DFT results

formula, space group, functional, result
Pb5V3O12, P63/m, "r2SCAN with the gap of HSE06, with independent particles", Im(ñ) of the film at 193 nm 0.97; film refractive index at 193 nm 2.68
CuMn2O5, C2/c, "r2SCAN+U with the gap of HSE06, with independent particles", Im(ñ) of the film at 193 nm 1.78; film refractive index at 193 nm 1.65
rhombohedral SnZn₈Au₆, R-3, "r2SCAN, with independent particles", Im(ñ) of the film at 193 nm 1.43; film refractive index at 193 nm 0.94; film thickness required to reach an optical density of 3 at 193 nm 79 nm
Hg2Tl7, C2/m, "r2SCAN, with independent particles", Im(ñ) of the film at 193 nm 1.53; film refractive index at 193 nm 0.60; film thickness required to reach an optical density of 3 at 193 nm 77 nm